compound & system & theory & remark & Mo 3d5/2 XPS peak position on a Fermi-referenced binding-energy scale calibrated with one measured line [eV] & ΔEB(Mo 3d5/2) relative to the substrate line [eV] \\
\hline
Mo(110), with half a layer of O in threefold hollows (2×1) & surface Mo atom (bonded to O and 10 Mo, and to F of the adsorbate; 1.1 Å below the adsorbate-free surface's top heavy atom) beside intact adsorbed BF3, coverage 0.89 per nm² & PBEsol ΔSCF on r2SCAN+rVV10 geometries & its lab check passed, but had no case like this & 228.07 & 0.18 \\